compound, system, theory, remark, ⁶⁷Zn NQCC (C_Q) [MHz]
amorphous 1:3:6 indium-gallium-zinc oxide, "Zn atom (bonded to 4 O at 1.89 to 2.10 Å) (the higher in coupling of 2 such), defect-free, melt-quenched sample 8", HSE06 on r²SCAN geometries, such values missed their lab check; a learned potential made the glass, 32.3
amorphous 1:3:2 indium-gallium-zinc oxide, "Zn atom (bonded to 5 O; 3.56 Å from the defect) at an O vacancy (charge 0; the missing O was bonded to 1 In, 2 Ga and 1 Zn; nearest metals In at 1.6 Å, Ga at 2.0 Å, Zn at 2.1 Å, Ga at 2.2 Å and Zn at 3.6 Å)", LAK on r²SCAN geometries, such values missed their lab check; a learned potential made the glass, -18.2